Calculated properties

Formula, Space group, Case, Functional, Remark, Result
TaN, P-62m, "Na migration by the vacancy mechanism, on Ta's site, paired with a vacancy of Ta", PBEsol on r2SCAN geometries, not checked against measurements; may not be converged with the cell's size, "Eb(solute–vacancy), with Eb > 0 for attraction -0.51 eV"
GaN, -, "(Li_Ga–O_N) defect complex, charge 0, spin 1/2, about Cs symmetry, nucleus: Ga with 4 N at 1.93 to 1.95 Å, 1.94 Å from the atom with the most spin", DD-PBE0 on HSE06 geometries, the isotropic part lacks core polarization, isotropic hf interaction constant a of ⁶⁹Ga -94.1 MHz; Ga-69 dipolar hyperfine constant A_dip (A∥ = A_iso + 2A_dip) -1.24 MHz
the aqueous oxidation of the Si-Si bond of SiH(OH)2-SiH3 (a cluster model of silicon) by peracetic acid with HF, -, "3 further explicit waters, etchant at 1 mol/L, its parts already together, multistep oxidation", ωB97M-V/SMD//B3LYP-D4, this method missed its lab check, "ΔGRC relative to isolated reactants (T = 25 °C) 14.2 kJ/mol; free energy of intermediate 1 (adduct) at 25 °C with respect to the separated reactants 62.7 kJ/mol; Gibbs free energy change from the separated reactants to the second intermediate, an adduct, at 25 °C 35.5 kJ/mol; Gibbs energy of the third transition state relative to the separated reactants (2 Si-O bonds form, Si-Si breaks and O-O breaks, 25 °C) 69.9 kJ/mol; product-complex free energy at 25 °C, referenced to the free reactants -535.8 kJ/mol"
zircon-type HfSiO4, -, Nb_Si, DD-RSH-CAM, less sure for a partly filled d or f shell; an unsure finite-size correction; the carriers may be the host's own; a charge may not be stable; this method missed its lab check, (−4/−5) thermodynamic transition level above the valence band edge 8.10 eV; (−4/−5) thermodynamic transition level below the conduction band edge 0.79 eV
(101) face of alpha-cristobalite (SiO2) bearing 4.9 silicon-bonded CH3 groups per square nanometer, -, "F atom (in CHF2; bonded to C; one of 2 alike) of reacted CF2 (turned into CHF2 (with H from the slab, on C)), coverage 0.61 per nm²", HSE06 ΔSCF on r2SCAN+rVV10 geometries, "its lab check passed, but had no case like this; other products may be lower", BE(F 1s) relative to E_vac of the surface prior to adsorption (single-line experimental calibration) 691.83 eV
bare Al(111), -, "ordered monolayer of the phosphonic acid C11H23O3P (R-PO(OH)2 → RPO3H* + ½ H2, R = undec-10-enyl), 4.15 molecules per nm², 2 per cell", rev-vdW-DF2, -, tail gauche bond count 0 per cell; mean molecule–substrate bond count 2 per molecule; bond length ⟨r(O_mol–Al_surf)⟩ 1.94 Å
diffusion of the interstitial O along the (101)[010] symmetric tilt grain boundary in θ-CuAl2, -, -, RPBE, not checked against measurements; a lower structure of the clean boundary exists, "migration activation energy Ea,m parallel to [010] 1.91 eV; migration activation energy Ea,m parallel to [-101] 1.91 eV; lowest-direction migration energy relative to bulk 0.84 eV; migration barrier in the easiest direction minus the bulk's, plus the segregation energy 0.34 eV"
TS1 for Al–N bond cleavage in AlCl2(H2O)-NHAl(OH)2(H2O) (AlN cluster model) by aqueous HF2⁻, -, "3 further explicit waters, etchant at 1 mol/L, a path on which the metal first binds the new group; at this point: Al-F forms", B3LYP-D4/C-PCM, -, aluminum–nitrogen separation along the bond to the leaving group 1.884 Å; modulus of the imaginary frequency ωi 130 cm⁻¹; d(Al–F) of the forming bond 2.606 Å; bond angle between the attacking and departing groups 77 °
tetragonal P42/nmc Hf0.75Zr0.25O2 with Ti substituting 3.12% of the cations, -, "stress-free, one quasi-random Hf23Zr8TiO64 cell", HSE06 on r2SCAN+rVV10 geometries, the same calculation in r2SCAN+rVV10 missed its lab check, total energy difference with respect to the polar Pca2_1 polymorph 55.6 meV per formula unit
Ge, -, "Au_Ge, at the measured lattice, charge 0, spin 1/2, about Cs symmetry, nucleus: Ge with 3 Ge at 2.41 to 2.47 Å and 1 Au at 2.48 Å, 3.89 Å from the atom with the most spin", HSE06 hybrid DFT, sensitive to the k-mesh, spin-up minus spin-down electron count in the atom's Voronoi cell -0.007 electrons; s-orbital spin population in the atom's PAW sphere -0.002 electrons; site-projected net spin of p character (PAW sphere) -0.009 electrons; d-orbital spin population in the atom's PAW sphere 0.003 electrons
HCOOH* → CHOH* + O* on EtCp-precovered Rh(211) (1.7 EtCp/nm²), -, 1.78 nm² cell, r2SCAN+rVV10//rev-vdW-DF2, the same calculation in rev-vdW-DF2 missed its lab check on clean surfaces' barriers; the slab's lower magnetic state isn't used, activation barrier relative to the adsorbed reactant 0.88 eV; ETS − E(separately adsorbed products) 1.24 eV
gas-phase ligand-exchange reaction GaF3 + SiH(CH3)3 → GaHF2 + SiF(CH3)3, -, -, ωB97M-V//ωB97X-D3(BJ), -, quantum tunnelling correction factor at 100 °C from the Eckart model for the highest transition state 1; quantum tunnelling correction factor at 200 °C from the Eckart model for the highest transition state 1; quantum tunnelling correction factor at 300 °C from the Eckart model for the highest transition state 1; quantum tunnelling correction factor at 400 °C from the Eckart model for the highest transition state 1
cubic BAs, F-43m, "Sc on B's site, in its lowest form at each charge", HSE06 hybrid DFT, a charge isn't stable at this strain; not checked against measurements, "ε(+1/0) − E_VBM at -2% (001) biaxial strain, lowest-energy orientation -0.016 eV; ε(+1/0) − E_VBM at +2% (001) biaxial strain, lowest-energy orientation -0.011 eV"
gas-phase dissociative ionization e⁻ + SbMe2(tBu) → SbMe(tBu)⁺ + CH3 + 2 e⁻, -, -, CCSD(T)//ωB97X-D3(BJ), not checked against measurements, thermodynamic threshold energy at 0 K 9.74 eV
"WCl5 on the rutile TiO2 (110) surface, bare", -, "coverage 0.87 per nm², intact", r2SCAN+rVV10, "the gap nearly closes, so it's sensitive to the cell and method; at best metastable, as a reacted form is lower in r2SCAN+rVV10", E_def(surface) 1.72 eV; molecular deformation energy on adsorption 1.06 eV; interaction energy between the deformed adsorbate and the deformed surface -4.09 eV; non-local van der Waals contribution to the adsorption energy -0.58 eV; ΔZPE_ads 0.03 eV; harmonic wavenumber of the highest-frequency adsorbate mode 381 cm⁻¹
wurtzite ZnO, P63mc, "Li on Zn's site next to Na on Zn's site, charge -1, spin 1/2, about C1 symmetry, nucleus: Li with 4 O at 1.92 to 2.04 Å, part of the defect, 2.04 Å from the atom with the most spin", HSE06 hybrid DFT, -, ⁷Li isotropic hyperfine coupling constant -3.38 MHz; lithium-7 axial hyperfine parameter (A∥ − a_iso)/2 2.73 MHz; ⁷Li quadrupolar coupling constant CQ -0.19 MHz; spin-up minus spin-down electron count in the atom's Voronoi cell -0.003 electrons; site-projected net spin of p character (PAW sphere) -0.001 electrons
fluorinated (-111)-oriented surface of monoclinic-phase HfO2 with fluorine at 18.3 atoms per square nanometre, -, "one impact of a neutral 50 eV Ar atom, incident along the normal, aimed at a point 0.1 Å from the highest atom, which is F, on a line that passes 0.08 Å from F 1.8 Å above the top and 0.69 Å from Hf at the top, slab at 0 K, depths below the host's highest atom, negative above it", r2SCAN molecular dynamics, "one trajectory, not a mean", projectile depth at 0.8 fs -5.00 Å; projectile depth at 5 fs -4.35 Å; projectile depth at 9.2 fs -3.70 Å; projectile depth at 13.7 fs -3.06 Å; projectile depth at 17.1 fs -2.69 Å; projectile depth at 22.4 fs -2.40 Å
reaction of the HF2⁻ anion with Sn(OH)3–OSn(OH)3 (model compound for SnO2) that cleaves the Sn–O linkage in water, -, "4 further explicit waters, etchant at 1 mol/L, a path on which the metal first binds the new group", ωB97M-V/C-PCM//B3LYP-D4, "this method missed its lab check; the metal has fewer neighbors than in many solids, so may react far more easily than its film; the metal may hold too few waters; ωB97M-V's barriers on metals are below measured ones; forms with a further bridge, which can be much lower, were left out", Δ‡G at 25 °C (greatest increase from the reactants or any preceding local minimum) 49.7 kJ/mol; log10(k_Eyring/s⁻¹) per bond at 25 °C with 1 mol/L etchant 4.1
amorphous 1:4:1 indium-gallium-zinc oxide, -, "Zn atom (neighbours O at 2.00, 2.01, 2.03, 2.08 and 2.31 Å; nearest metal Zn at 2.88 Å), defect-free, quenched sample 3", HSE06 ΔSCF on r2SCAN geometries, not checked against measurements; a learned potential made the glass, Zn 2p binding energy relative to the average for zinc in the defect-free film 0.08 eV
extra Sb atom in amorphous hydrogenated SiC (SiC:H) containing 42% H, -, Fermi level at mid-gap, HSE06 on r2SCAN geometries, not checked against measurements; the glass is a bond-switching model, preferred charge state 0.00 e
amorphous indium gallium zinc oxide (In:Ga:Zn = 2:1:2 in atomic ratio) with interstitial oxygen, -, "at a site where it rests at charge 0 as a peroxide ion, with O bonded to Ga at 1.88 Å, In at 2.24 Å, and O bonded to In at 2.19 Å, In at 2.24 Å", HISS, "a learned potential made the glass; not checked against measurements, and a related check on crystals missed; one site in one model; includes a lasting rearrangement of the glass", (0/−2) thermodynamic transition level below the conduction band edge 1.21 eV; (0/−2) thermodynamic transition level above the valence band edge 1.96 eV
InP (F-43m) with Ca on 1.56% of the In sites (3.1×10²⁰ cm⁻³), -, "periodic array of neutral dopants, at the undoped r2SCAN+rVV10 lattice, no spin-orbit coupling", LAK on r2SCAN geometries, the same calculation in HSE06 missed its lab check, "Burstein–Moss shift ΔEBM (undoped host, rigid bands, same hole concentration) 0.209 eV; conductivity effective mass of the undoped host with the same number of holes in the rigid-band model 0.537 mₑ; unscreened Drude plasma frequency of the pure host with equivalent rigid-band hole doping 0.887 eV"
amorphous Ga-Zn mixed oxide with a molar Ga-to-Zn ratio of 1:1, -, "Ga atom (bonded to 5 O at 1.83 to 2.08 Å), defect-free, quenched sample 8", r2SCAN meta-GGA, such values missed their lab check; a learned potential made the glass, NQCC C_Q for Ga-71 -21.3 MHz; EFG asymmetry parameter η 0.68
Mo(CH2CHCH2)Cp(CO)2 adsorbed on Mo(321) precovered with 10.8 H per nm², -, 1.67 nm² cell, rev-vdW-DF2, "an adsorbate's ring lies on the surface, and has nearly left its metal", net Bader charge of the adsorbate -2.67 e; adsorbate-induced work function change -0.88 eV; highest adsorbate normal-mode frequency (harmonic approximation) 3167 cm⁻¹
Ta2N, P-31m, interstitial iron diffusion, r2SCAN meta-GGA, -, Bader charge of Fe in the lowest-energy configuration -1.14 e; magnetic moment of Fe in the lowest-energy state 0 μB; relaxation volume in the lowest-energy state 11.2 Å³; closest Fe-Ta contact in the lowest-energy structure 2.29 Å; closest Fe-N contact in the lowest-energy structure 2.56 Å
ordered Hf0.5Zr0.5O2, Pc, "(N_O–Sr_Hf) defect complex, polar orthorhombic phase, Hf and Zr in alternate (001) planes, charge 0, spin 1/2, on the O site with 2 Hf and 1 Zr at a mean 2.11 Å, about C1 symmetry, nucleus: O with 2 Hf at 1.99 to 2.18 Å and 1 Zr at 2.12 Å, 2.72 Å from the atom with the most spin", HSE06 hybrid DFT, -, smallest-magnitude principal value of the ¹⁷O hyperfine tensor -3.43 MHz; oxygen-17 hyperfine interaction tensor eigenvalue with the middle absolute value -3.53 MHz; largest-magnitude principal value of the ¹⁷O hyperfine tensor -13.4 MHz; core-polarisation term of the isotropic ¹⁷O HFCC 2.48 MHz
vapor-phase silylation Pt(acac)2 + SiH2Cl2 → Pt(SiHCl2)(acac) + Hacac, -, "Hacac: acetylacetone (enol), acac: acetylacetonate", r2SCAN-D4//ωB97X-D3(BJ), not checked against measurements, enthalpy of the singlet transition state for step 1 of 2 relative to the separated reactants at 298 K 89.4 kJ/mol
AlN(10-10) fully covered with Al–NH2 and N–H groups (one adsorbate per top-layer Al or N), -, "band of the N-C stretch of CH3 bonded to N (mixed with the C-C stretch of CH3 bonded to C; the 3rd highest in wavenumber of 3 such; 2 modes per cell) at the reacting site after the step N-H* + Hf(NEtMe)4 → N-Hf(NEtMe)3* + HNEtMe, 0.9 nm² cell", GGA-PBEsol, "not checked against measurements; the product may have lower forms; rough, from few k-points", in-plane IR intensity per cell (x + y) 240 km/mol
MgO, -, "Pd_Mg, charge -1, spin 1/2, about D4h symmetry, nucleus: Mg with 6 O at 1.99 to 2.12 Å, 4.23 Å from the atom with the most spin, mean of 4 alike", HSE06 hybrid DFT, the isotropic part lacks core polarization, principal value of A(²⁵Mg) with the lowest magnitude -2.73 MHz; ²⁵Mg A-tensor eigenvalue ranked second by absolute value -2.73 MHz; largest-magnitude principal value of the ²⁵Mg hyperfine tensor -3.64 MHz
Al(CH3)2Cl2* + NiCl* → Al(CH3)Cl2* + Ni(CH3)Cl* step on the (10-11) surface of Ni2Al3 with Al termination, -, -, harmonic transition-state theory on RPBE//rev-vdW-DF2, "the saddle is only one stage's, and another may be higher; DFT didn't follow the whole path", "common logarithm of the rate constant of the forward reaction in s⁻¹ per site, at 200 °C and unit coverages 7.7; common logarithm of the rate constant of the forward reaction in s⁻¹ per site, at 300 °C and unit coverages 8.5; common logarithm of the rate constant of the forward reaction in s⁻¹ per site, at 400 °C and unit coverages 9.0; common logarithm of the rate constant of the back reaction in s⁻¹ per site, at 300 °C and unit coverages 6.5"
pristine amorphous Al2O3 surface, -, "recoil ejection of Al from the surface, kick along the outward normal to the Al atom, which has 4 Al-O bonds to the surface and lies 1.23 Å below the highest atom, 1.11 nm² cell at 0 K, one trajectory after a recoil of 19.55 eV", r2SCAN molecular dynamics, a learned potential made the glass, outward normal displacement of Al at t = 4.62 fs 0.54 Å; outward normal displacement of Al at t = 9.54 fs 1.07 Å; outward normal displacement of Al at t = 14.04 fs 1.52 Å; outward normal displacement of Al at t = 20.08 fs 2.05 Å; outward normal displacement of Al at t = 27.04 fs 2.58 Å; outward normal displacement of Al at t = 33.41 fs 3.03 Å
"SiCO glass without hydrogen (carbon content 9 at.%, represented by Si42C10O64)", -, "reaction Si-O + CH3OH → Si-OCH3 + H-O of one molecule with one Si-O bond, lowest found in a search over such bonds", r2SCAN on r2SCAN+rVV10 geometries, "barely checked against measurements; the glass is a bond-switching model; probably about 0.2 eV too low, to judge by coupled cluster on molecules", transition-state energy relative to the gas-phase molecule and pristine glass -0.19 eV